Simulation summary

GaAl2PAs2 [I-4m2] (under uniaxial strain of -2% in the [001] direction) was studied in DFT (r2SCAN), where its mean transverse strain equals 0.650 %.
Within DFT (r2SCAN), Zr4CdGa [I422] (under uniaxial strain of -1% in the [110] direction) is found to have a mean transverse strain of 0.382 %.
SrZn2F6 [P-31m] (-1% uniaxial strain along [1-100]) was studied in DFT (r2SCAN), where its mean transverse strain equals 0.410 %.
Within DFT (r2SCAN), CdZnSSe [R3m] (under uniaxial strain of -1.5% in the [0001] direction) is found to have a mean transverse strain of 0.476 %.
Within DFT (r2SCAN), PtNiCuAl3 [P3m1] (under uniaxial strain of -1.2% in the [1-100] direction) is found to have a mean transverse strain of 0.437 %.
Within DFT (PBEsol), GaAl2P3 [P3m1] (under uniaxial strain of +2% in the [0001] direction) is found to have a mean transverse strain of -0.400 %.
Within DFT (r2SCAN), InAl2P2As [I-4m2] (under uniaxial strain of -1.2% in the [110] direction) is found to have a mean transverse strain of 0.409 %.
ZrSn2S4Se2 [P3m1] (+3% uniaxial strain along [11-20]) was studied in r²SCAN+D3(BJ), where its mean transverse strain equals -0.766 %.
Within DFT (r2SCAN), PdNi2Al [P4/mmm] (under uniaxial strain of -0.5% in the [001] direction) is found to have a mean transverse strain of 0.184 %.
Mg2H2O3 [P-3m1] (under uniaxial strain of -3% in the [11-20] direction) was studied in HSE06+D3, where its mean transverse strain equals 0.646 %.
ilmenite magnesium titanate (under uniaxial strain of -3.6% in the [1-100] direction) was studied in DFT (r2SCAN), where its mean transverse strain equals 1.075 %.
Within r²SCAN+D3(BJ), Pt2Se3Te [P3m1] (+2% uniaxial strain along [1-100]) is found to have a mean transverse strain of -0.923 %.